formula & case & functional & remark & Gibbs free energy of the reactant complex relative to the separated reactants at 25 °C [kJ mol⁻¹] & first transition-state free energy referenced to the reactants at infinite separation (silicon–oxygen bond formation, 25 °C) [kJ mol⁻¹] & free energy of the adduct intermediate relative to the isolated reactants at 25 °C [kJ mol⁻¹] & ΔG(TS2, Si–H cleavage + H transfer) vs. separated reactants at 25 °C [kJ mol⁻¹] & relative Gibbs energy of the post-reaction complex (25 °C, separated reactants as zero) [kJ mol⁻¹] \\
\hline
aqueous cleavage of the Si-H bond of Si-H on the dimer of a nine-atom cage cut from Si(100) and capped with H (a cluster model of silicon) by OH⁻ with N(CH3)4⁺ & extra explicit H2O: 3, etchant: 1 mol/L, preassociated, mechanism: associative & ωB97M-V/SMD//B3LYP-D4 & this method missed its lab check & 23.0 & 44.5 & 16.8 & 65.8 & -62.8 \\